Calculated properties

iridium monoboride in I4₁md was studied in PBE, where its magnetic moment equals 0.00 μB per atom.